Simulation summary

At the r2SCAN ΔSCF level, a Zn atom (neighbours O at 1.95, 1.96 and 2.03 Å; H at 1.68 Å; nearest metal Zn at 2.98 Å; 1.68 Å from the defect) at an O vacancy holding one H (charge +1; as H on metal; the missing O was bonded to 2 In and 2 Zn; nearest metals Zn at 1.9 Å, In at 2.2 Å, In at 2.4 Å, Zn at 2.7 Å and Zn at 3.6 Å) in amorphous In-Zn-O with In:Zn = 1:5 (remark: not checked against measurements; a learned potential made the glass; without the cell's charged background, about 0.2 eV higher per unit of positive charge) shows a Zn 2p core-level binding energy shift relative to the Zn average in the defect-free film of 0.11 eV.
At the HSE06 ΔSCF on r2SCAN geometries level, the nearest metal to an H on metal at interstitial H (charge -1) in amorphous In-Zn-O with In:Zn = 1:1 (remark: not checked against measurements; a learned potential made the glass; without the cell's charged background, about 0.2 eV higher per unit of positive charge; some sites may ionize in a larger cell; some sites include a lasting rearrangement of the glass; most sites probably have a lower form) shows a Zn 2p core-level shift (CLS) averaged over 18 Zn sites and referenced to the mean Zn binding energy in the defect-free film of 0.01 eV, a Zn 2p BE shift vs. the defect-free film's Zn mean (lowest of 18 Zn sites) of -0.45 eV, a ΔBE(Zn 2p) relative to the Zn mean in the defect-free film (max of 18 Zn sites) of 0.43 eV, a chemical shift of the Zn 2p binding energy with respect to its average in the defect-free film, averaged over the 14 Zn atoms bound to 3 O and 1 H of 0.05 eV and a chemical shift of the Zn 2p binding energy with respect to its average in the defect-free film, averaged over the 4 Zn atoms bound to 4 O and 1 H of -0.13 eV.
At the LAK ΔSCF on r2SCAN geometries level, a Zn atom (with a share of the trapped electrons; neighbours O at 1.94, 2.10 and 2.13 Å; nearest metal Zn at 2.38 Å; 1.65 Å from the defect) at an O vacancy (charge 0; the missing O was bonded to 4 Zn; nearest metals Zn at 1.6 Å, Zn at 1.7 Å, Zn at 1.9 Å, Zn at 2.4 Å and Zn at 3.1 Å) in amorphous Ga-Zn oxide (Ga:Zn = 1:5) (remark: not checked against measurements; a learned potential made the glass) shows a Zn 2p core-level binding energy shift relative to the Zn average in the defect-free film of -0.32 eV.
At the HSE06 ΔSCF on r2SCAN geometries level, a Zn atom (neighbours O at 1.94, 1.99, 2.08 and 2.17 Å; H at 1.85 Å; nearest metal In at 3.08 Å; 1.85 Å from the defect) at interstitial H (charge -1; as H on metal; nearest metals Zn at 1.8 Å, In at 1.9 Å, Ga at 2.6 Å, Ga at 3.0 Å and In at 3.0 Å) in amorphous mixed oxide of indium, gallium and zinc in the atomic proportions 3:2:1 (remark: not checked against measurements; a learned potential made the glass; usually not the lowest form at this charge; without the cell's charged background, about 0.2 eV higher per unit of positive charge) shows a Zn 2p core-level binding energy shift relative to the Zn average in the defect-free film of -0.17 eV.
According to LAK ΔSCF on r2SCAN geometries, the nearest metal to an H on metal at interstitial H (charge -1) in amorphous mixed oxide of indium, gallium and zinc in the atomic proportions 4:1:1 (remark: not checked against measurements; a learned potential made the glass; without the cell's charged background, about 0.2 eV higher per unit of positive charge; some sites include a lasting rearrangement of the glass; most sites probably have a lower form) has a Zn 2p core-level shift (CLS) averaged over 10 Zn sites and referenced to the mean Zn binding energy in the defect-free film of -0.01 eV, a Zn 2p BE shift vs. the defect-free film's Zn mean (lowest of 10 Zn sites) of -0.32 eV, a ΔBE(Zn 2p) relative to the Zn mean in the defect-free film (max of 10 Zn sites) of 0.34 eV, a chemical shift of the Zn 2p binding energy with respect to its average in the defect-free film, averaged over the 7 Zn atoms bound to 3 O and 1 H of -0.08 eV and a chemical shift of the Zn 2p binding energy with respect to its average in the defect-free film, averaged over the 3 Zn atoms bound to 4 O and 1 H of 0.16 eV.
According to r2SCAN ΔSCF on HSE06 geometries, a Zn atom (bonded to 4 O at 1.88 to 2.05 Å; 2.5 Å from the defect's centre; 0.6 Å into the amorphous InGaZnO4 from the interface) at interstitial H (charge +1; 0.6 Å into the amorphous SiO2 from the interface) in a stack of amorphous InGaZnO4 with an amorphous SiO2 overlayer (remark: atoms' shifts narrowly missed their lab check; one small model of the interface) has a ΔEB(Zn 2p) relative to the same atom in the defect-free system of 1.10 eV.
At the LAK ΔSCF on r2SCAN geometries level, a Zn atom (with a share of the trapped electrons; neighbours O at 1.94, 1.99 and 2.00 Å; nearest metal In at 2.82 Å; 3.69 Å from the defect) at interstitial H (charge -1; as a hydroxyl; nearest metals Ga at 2.5 Å, In at 2.7 Å, In at 2.8 Å, In at 3.0 Å and Ga at 3.0 Å) in amorphous In-Ga-Zn oxide (In:Ga:Zn = 2:3:1) (remark: not checked against measurements; a learned potential made the glass; it may ionize in a larger cell; metals trap two of the electrons, and in HSE06 such forms are almost never as stable as charge +1; without the cell's charged background, about 0.2 eV higher per unit of positive charge) shows a Zn 2p core-level binding energy shift relative to the Zn average in the defect-free film of -0.53 eV.
According to LAK ΔSCF on r2SCAN geometries, a Zn atom (with a share of the trapped electrons; neighbours O at 1.95, 1.98 and 2.08 Å; nearest metal Ga at 2.37 Å; 4.7 Å from the defect) at an O vacancy holding one H (charge -1; as H on metal; the missing O was bonded to 1 Ga and 2 Zn; nearest metals Zn at 1.5 Å, Zn at 2.1 Å, Ga at 2.7 Å, Ga at 2.9 Å and Ga at 3.4 Å) in amorphous Ga-Zn-O with Ga:Zn = 1:1 (remark: not checked against measurements; a learned potential made the glass; metals trap two of the electrons; without the cell's charged background, about 0.2 eV higher per unit of positive charge) has a Zn 2p core-level binding energy shift relative to the Zn average in the defect-free film of -0.66 eV.
At the HSE06 ΔSCF on r2SCAN geometries level, a Zn atom (neighbours O at 1.99, 2.00 and 2.03 Å; H at 1.61 Å; nearest metal Zn at 2.89 Å; 1.61 Å from the defect) at an O vacancy holding one H (charge -1; as H on metal; the missing O was bonded to 2 Ga and 2 Zn; nearest metals Zn at 1.8 Å, Zn at 2.2 Å, Ga at 2.7 Å, Ga at 3.1 Å and Ga at 3.4 Å) in amorphous mixed oxide of indium, gallium and zinc in the atomic proportions 1:3:6 (remark: not checked against measurements; a learned potential made the glass; it may ionize in a larger cell; metals trap two of the electrons, and in HSE06 such forms are almost never as stable as charge +1; without the cell's charged background, about 0.2 eV higher per unit of positive charge) shows a Zn 2p core-level binding energy shift relative to the Zn average in the defect-free film of 0.32 eV.
At the HSE06 ΔSCF on r2SCAN geometries level, a Zn atom (neighbours O at 1.90, 1.96 and 1.97 Å; H at 1.70 Å; nearest metal Zn at 2.66 Å; 1.7 Å from the defect) at an O vacancy with one H 2.3 Å away (charge -1; as H on metal; the missing O was bonded to 2 In and 1 Zn; the metals nearest to the vacant site are In at 1.6 Å, In at 1.8 Å, Zn at 2.3 Å, Zn at 2.8 Å and Zn at 3.3 Å) in amorphous mixed oxide of indium, gallium and zinc in the atomic proportions 2:1:2 (remark: not checked against measurements; a learned potential made the glass; metals trap two of the electrons, and in HSE06 such forms are almost never as stable as charge +1; without the cell's charged background, about 0.2 eV higher per unit of positive charge) shows a Zn 2p core-level binding energy shift relative to the Zn average in the defect-free film of -0.03 eV.
According to r2SCAN ΔSCF, a Zn atom (neighbours O at 1.90, 1.99, 2.04 and 2.04 Å; nearest metal Ga at 2.62 Å; 2.44 Å from the defect) at interstitial H (charge +1; as a hydroxyl; nearest metals Zn at 2.4 Å, Zn at 2.6 Å, Zn at 2.8 Å, Ga at 2.9 Å and In at 3.0 Å) in amorphous In-Ga-Zn oxide (In:Ga:Zn = 1:1:2) (remark: not checked against measurements; a learned potential made the glass; includes a lasting rearrangement of the glass; without the cell's charged background, about 0.2 eV higher per unit of positive charge) has a Zn 2p core-level binding energy shift relative to the Zn average in the defect-free film of 0.37 eV.
At the HSE06 ΔSCF on r2SCAN geometries level, the nitrogen–zinc complex (N(P)–Zn(Ga)) in cubic gallium(III) phosphide (charge -1, atom: Zn with 1 N at 2.13 Å and 3 P at 2.41 Å, part of the defect) (remark: such values missed their lab check, which had only other elements; one k-point can split like atoms by about 0.3 eV) shows a ΔEB(Zn 2p) relative to Zn_Ga (q = -1) of 0.15 eV.
According to HSE06 ΔSCF on r2SCAN geometries, the sulfur–zinc complex (S(O)–Zn(Ga)) in β-gallia in C2/m (charge +3, on the Ga site with 6 O at 1.94 to 2.08 Å and the O site with 4 Ga at 1.87 to 2.07 Å, atom: Zn with 4 O at 1.86 to 2.23 Å and 1 S at 2.31 Å, part of the defect) (remark: such values missed their lab check, which had only other elements) has a ΔEB(Zn 2p) relative to Zn_Ga (q = -1) of 2.26 eV.
According to HSE06 ΔSCF on r2SCAN geometries, a Zn atom (with a share of the trapped electrons; neighbours O at 1.93, 2.00 and 2.01 Å; nearest metal In at 2.52 Å; 1.86 Å from the defect) at an O vacancy (charge 0; the missing O was bonded to 3 In and 1 Zn; nearest metals In at 1.7 Å, Zn at 1.9 Å, In at 2.5 Å, In at 2.6 Å and In at 3.2 Å) in amorphous In-Ga-Zn oxide (In:Ga:Zn = 2:1:3) (remark: not checked against measurements; a learned potential made the glass; includes a lasting rearrangement of the glass) has a Zn 2p core-level binding energy shift relative to the Zn average in the defect-free film of -0.02 eV.
At the HSE06 ΔSCF level, a Zn atom (bonded to 3 O at 1.85 to 1.96 Å; 3.0 Å from the defect's centre; 1.2 Å into the amorphous InGaZn4O7 from the interface) at an O vacancy with added 2 H (charge +4; 1.0 Å into the amorphous InGaZn4O7 from the interface) in a stack of amorphous InGaZn4O7 with an amorphous HfO2 overlayer (remark: atoms' shifts narrowly missed their lab check; one small model of the interface; includes a wider rearrangement of the stack; the passivant doesn't stay bonded at the defect) shows a ΔEB(Zn 2p) relative to the same atom in the defect-free system of 1.64 eV.
According to HSE06 ΔSCF, a Zn atom (bonded to 4 O at 1.96 to 2.08 Å; 2.0 Å from the defect's centre; 0.1 Å into the amorphous In3GaZn2O8 from the interface) at an O vacancy (charge +2; 0.4 Å into the amorphous HfO2 from the interface) in a stack of amorphous In3GaZn2O8 with an amorphous HfO2 overlayer (remark: atoms' shifts narrowly missed their lab check; one small model of the interface; includes a wider rearrangement of the stack; atoms move off their sites) has a Zn 2p XPS peak shift toward higher binding energy from the average position inside the amorphous In3GaZn2O8 before the defect is introduced of 0.69 eV.
At the LAK ΔSCF on r2SCAN geometries level, a Zn atom (with a share of the trapped electrons; neighbours O at 1.96, 2.03 and 2.06 Å; nearest metal Zn at 2.40 Å; 1.92 Å from the defect) at an O vacancy holding one H (charge -1; as H on metal; the missing O was bonded to 1 Ga and 3 Zn; nearest metals Zn at 1.8 Å, Zn at 1.9 Å, Zn at 1.9 Å, Ga at 2.3 Å and Zn at 3.2 Å) in amorphous Ga-Zn oxide (Ga:Zn = 1:2) (remark: not checked against measurements; a learned potential made the glass; metals trap two of the electrons, and in HSE06 such forms are almost never as stable as charge +1; without the cell's charged background, about 0.2 eV higher per unit of positive charge) shows a Zn 2p core-level binding energy shift relative to the Zn average in the defect-free film of -0.25 eV.
At the HSE06 ΔSCF on r2SCAN geometries level, a Zn atom (neighbours O at 1.99, 2.04, 2.04, 2.07 and 2.08 Å; nearest metal Ga at 2.94 Å) in amorphous mixed oxide of indium, gallium and zinc in the atomic proportions 1:4:1 (pristine, quenched model 5) (remark: not checked against measurements; a learned potential made the glass) shows a Zn 2p core-level binding energy shift relative to the Zn average in the defect-free film of -0.62 eV.
According to r2SCAN ΔSCF, a Zn atom (neighbours O at 1.94, 1.98 and 2.00 Å; H at 1.64 Å; nearest metal Zn at 2.74 Å; 1.64 Å from the defect) at an O vacancy holding one H (charge -1; as H on metal; the missing O was bonded to 2 In and 2 Zn; nearest metals Zn at 1.9 Å, In at 1.9 Å, Zn at 2.1 Å, In at 2.4 Å and Zn at 2.7 Å) in amorphous In-Zn-O with In:Zn = 1:3 (remark: not checked against measurements; a learned potential made the glass; it may ionize in a larger cell; metals trap two of the electrons, and in HSE06 such forms are almost never as stable as charge +1; without the cell's charged background, about 0.2 eV higher per unit of positive charge) has a Zn 2p core-level binding energy shift relative to the Zn average in the defect-free film of -0.21 eV.
At the r2SCAN ΔSCF level, a Zn atom (with a share of the trapped electrons; neighbours O at 2.05, 2.08 and 2.13 Å; nearest metal Ga at 2.60 Å; 1.84 Å from the defect) at an O vacancy (charge 0; the missing O was bonded to 2 Ga and 1 Zn; nearest metals Ga at 1.3 Å, Zn at 1.8 Å, Ga at 2.4 Å, Ga at 2.9 Å and Zn at 3.5 Å) in amorphous Ga-Zn-O with Ga:Zn = 5:1 (remark: not checked against measurements; a learned potential made the glass) shows a Zn 2p core-level binding energy shift relative to the Zn average in the defect-free film of -0.17 eV.
At the r2SCAN ΔSCF level, gold at the zinc position in zinc-blende ZnS in F-43m (charge -1, atom: Zn with 4 S at 2.28 to 2.35 Å, 3.8 Å from the defect) (remark: such values missed their lab check, which had only other elements) shows a Zn 2p XPS chemical shift relative to the defect-free host of -0.49 eV, an initial-state contribution to the Zn 2p core-level shift relative to the perfect crystal of -0.46 eV and a screening contribution to the Zn 2p binding-energy shift with respect to the pristine crystal of -0.03 eV.
At the HSE06 ΔSCF on r2SCAN geometries level, a Zn atom (neighbours O at 1.95, 1.97, 2.06 and 2.12 Å; nearest metal Ga at 2.84 Å; 3.94 Å from the defect) at an O vacancy (charge +2; the missing O was bonded to 3 Ga; nearest metals Ga at 2.5 Å, Ga at 3.3 Å, Zn at 3.3 Å, Zn at 3.4 Å and Ga at 3.5 Å) in amorphous Ga-Zn-O with Ga:Zn = 2:1 (remark: not checked against measurements; a learned potential made the glass; includes a lasting rearrangement of the glass; without the cell's charged background, about 0.2 eV higher per unit of positive charge) shows a Zn 2p core-level binding energy shift relative to the Zn average in the defect-free film of 0.62 eV.
According to HSE06 ΔSCF on r2SCAN geometries, a Zn atom (neighbours O at 1.92, 1.92 and 1.93 Å; H at 1.70 Å; nearest metal In at 2.97 Å; 1.7 Å from the defect) at interstitial H (charge -1; as H on metal; nearest metals Zn at 1.7 Å, In at 1.9 Å, In at 2.3 Å, In at 3.1 Å and In at 3.4 Å) in amorphous In-Zn oxide (In:Zn = 5:1) (remark: not checked against measurements; a learned potential made the glass; usually not the lowest form at this charge; without the cell's charged background, about 0.2 eV higher per unit of positive charge) has a Zn 2p core-level binding energy shift relative to the Zn average in the defect-free film of -0.28 eV.
According to HSE06 ΔSCF on r2SCAN geometries, the metal atom (of those within 4 Å) whose 1s level changes most at an O vacancy (charge +2) in amorphous In-Zn-O with In:Zn = 2:1 (remark: not checked against measurements; a learned potential made the glass; without the cell's charged background, about 0.2 eV higher per unit of positive charge; some sites include a lasting rearrangement of the glass) has a Zn 2p core-level shift (CLS) averaged over 11 Zn sites and referenced to the mean Zn binding energy in the defect-free film of 0.33 eV, a Zn 2p BE shift vs. the defect-free film's Zn mean (lowest of 11 Zn sites) of -0.21 eV, a ΔBE(Zn 2p) relative to the Zn mean in the defect-free film (max of 11 Zn sites) of 0.75 eV, an average Zn 2p binding energy shift of the 5 Zn atoms coordinated by 3 O, with respect to the Zn average in the defect-free film of 0.63 eV and an average Zn 2p binding energy shift of the 5 Zn atoms coordinated by 4 O, with respect to the Zn average in the defect-free film of 0.14 eV.
At the r2SCAN ΔSCF on HSE06 geometries level, a Zn atom (bonded to 3 O at 2.03 to 2.10 Å and 1 C at 2.05 Å; bonded to the added C; 1.1 Å into the amorphous InGaZn4O7 from the interface) at C on O's site with added H (charge -1; 1.6 Å into the amorphous InGaZn4O7 from the interface) in a stack of amorphous InGaZn4O7 with an amorphous Al2O3 overlayer (remark: atoms' shifts narrowly missed their lab check; one small model of the interface) shows a ΔEB(Zn 2p) relative to the same atom in the defect-free system of -0.55 eV.
At the HSE06 ΔSCF on r2SCAN geometries level, lead at the zinc position in zinc-blende ZnSe (charge +2, atom: Zn with 4 Se at 2.42 to 2.53 Å, 4.1 Å from the defect) (remark: such values missed their lab check, which had only other elements) shows a Zn 2p XPS chemical shift relative to the defect-free host of 0.74 eV.
According to HSE06 ΔSCF on r2SCAN geometries, a Zn atom (with a share of the trapped electrons; neighbours O at 2.05, 2.11, 2.11 and 2.33 Å; nearest metal Ga at 2.41 Å; 5.27 Å from the defect) at interstitial H (charge -1; as a hydroxyl; nearest metals Ga at 2.3 Å, In at 2.6 Å, In at 2.8 Å, In at 2.8 Å and Ga at 3.0 Å) in amorphous mixed oxide of indium, gallium and zinc in the atomic proportions 3:1:2 (remark: not checked against measurements; a learned potential made the glass; it may ionize in a larger cell; metals trap two of the electrons, and in HSE06 such forms are almost never as stable as charge +1; without the cell's charged background, about 0.2 eV higher per unit of positive charge) has a Zn 2p core-level binding energy shift relative to the Zn average in the defect-free film of -0.48 eV.
According to r2SCAN ΔSCF, a Zn atom (with a share of the trapped electrons; neighbours O at 1.95, 1.97 and 2.00 Å; nearest metal In at 2.64 Å; 5.17 Å from the defect) at interstitial H (charge -1; as a hydroxyl; nearest metals In at 2.6 Å, In at 2.6 Å, Ga at 2.7 Å, Ga at 2.8 Å and Ga at 3.0 Å) in amorphous mixed oxide of indium, gallium and zinc in the atomic proportions 1:2:1 (remark: not checked against measurements; a learned potential made the glass; metals trap two of the electrons, and in HSE06 such forms are almost never as stable as charge +1; includes a lasting rearrangement of the glass; without the cell's charged background, about 0.2 eV higher per unit of positive charge) has a Zn 2p core-level binding energy shift relative to the Zn average in the defect-free film of 0.09 eV.
According to r2SCAN ΔSCF, a random atom in amorphous mixed oxide of indium, gallium and zinc in the atomic proportions 5:1:3 (defectless) (remark: not checked against measurements; a learned potential made the glass) has a shift in Zn 2p core-electron binding energy (ΔCEBE) from the Zn average of the film without defects, maximum of 12 sites of 0.57 eV, a 1-sigma scatter of the zinc 2p core-electron binding energy shift (ΔCEBE) across 12 sites of 0.25 eV, an average Zn 2p binding energy shift of the 9 Zn atoms coordinated by 4 O, with respect to the Zn average in the defect-free film of -0.05 eV and an average Zn 2p binding energy shift of the 3 Zn atoms coordinated by 5 O, with respect to the Zn average in the defect-free film of -0.12 eV.
At the r2SCAN ΔSCF level, a Zn atom (neighbours O at 1.93, 1.97, 2.02 and 2.09 Å; nearest metal Zn at 2.65 Å) in amorphous In-Zn-O with In:Zn = 1:2 (pristine, quenched model 3) (remark: not checked against measurements; a learned potential made the glass) shows a Zn 2p core-level binding energy shift relative to the Zn average in the defect-free film of 0.15 eV.
At the LAK ΔSCF on r2SCAN geometries level, a Zn atom (neighbours O at 2.08, 2.13, 2.15 and 2.15 Å; H at 1.58 Å; nearest metal Zn at 2.73 Å; 1.58 Å from the defect) at an O vacancy with one H 2.7 Å away (charge -1; as H on metal; the missing O was bonded to 1 In and 3 Zn; the metals nearest to the vacant site are In at 1.4 Å, Zn at 2.2 Å, Zn at 2.4 Å, Zn at 3.0 Å and In at 3.2 Å) in amorphous InGaZnO4 (remark: not checked against measurements; a learned potential made the glass; metals trap two of the electrons, and in HSE06 such forms are almost never as stable as charge +1; includes a lasting rearrangement of the glass; without the cell's charged background, about 0.2 eV higher per unit of positive charge) shows a Zn 2p core-level binding energy shift relative to the Zn average in the defect-free film of 0.15 eV.
According to HSE06 ΔSCF on r2SCAN geometries, a Zn atom (neighbours O at 1.94, 1.95 and 1.99 Å; H at 1.70 Å; nearest metal In at 3.04 Å; 1.7 Å from the defect) at an O vacancy holding one H (charge -1; as H on metal; the missing O was bonded to 2 In and 2 Zn; nearest metals Zn at 1.8 Å, Zn at 1.9 Å, In at 2.1 Å, In at 2.6 Å and Zn at 3.7 Å) in amorphous mixed oxide of indium, gallium and zinc in the atomic proportions 3:1:1 (remark: not checked against measurements; a learned potential made the glass; it may ionize in a larger cell; metals trap two of the electrons, and in HSE06 such forms are almost never as stable as charge +1; without the cell's charged background, about 0.2 eV higher per unit of positive charge) has a Zn 2p core-level binding energy shift relative to the Zn average in the defect-free film of 0.12 eV.